Computed values

PBEsol run on α-cristobalite SiO2(101) with a single-silanol density of 4.9 nm⁻², band of the O-H stretch of weakly hydrogen-bonded OH bonded to Si (one mode per cell) at the reacting site before the step O-SiMe3* + SiH2(NEt2)2 → O-SiH2(NEt2)* + SiMe3(NEt2) (earlier: SiMe3(NMe2) binds at O-H and loses NMe2 as HNMe2), cell area 1.6 nm² (remark: such values missed their lab check in r2SCAN+rVV10) finished: harmonic wavenumber = 3491 cm-1